DFT results

harmonic transition-state theory on optB88-vdW//rev-vdW-DF2 gives the elementary step CCHCHC* → 2CHC* on the Ir(100) surface (remark: the same calculation in rev-vdW-DF2 missed its lab check on barriers) a log10(kf/s⁻¹) at 200 °C of 0.2, a log10(kf/s⁻¹) at 300 °C of 2.5, a log10(kf/s⁻¹) at 400 °C of 4.1 and a log10 of the reverse reaction rate per site in s⁻¹ at unit coverages and 300 °C of -1.2. harmonic transition-state theory on optB88-vdW//rev-vdW-DF2 predicts that the reaction Rh(acac)(cod)* + O* → Rh(cyclo[CCH2CH2CHCHCH2CH2CH])(acac)* + OH* on Rh(211) (acac: acetylacetonate, cod: 1,5-cyclooctadiene) (remark: the same calculation in rev-vdW-DF2 missed its lab check on barriers) has a log10 of the site-normalized forward rate constant in s⁻¹ at unit coverages, 200 °C of 1.1, a log10 of the site-normalized forward rate constant in s⁻¹ at unit coverages, 300 °C of 3.4 and a log10 of the site-normalized forward rate constant in s⁻¹ at unit coverages, 400 °C of 4.9. harmonic transition-state theory on RPBE//rev-vdW-DF2 gives the reaction Ru(chd)(CO)* → Ru(chd)* + CO* on Ru(10-15) (chd: 1,3-cyclohexadiene) (remark: an adsorbate's ring lies on the surface, and has nearly left its metal) a log10(kf/s⁻¹) at 200 °C of 13.0, a log10(kf/s⁻¹) at 300 °C of 13.1 and a log10(kf/s⁻¹) at 400 °C of 13.1.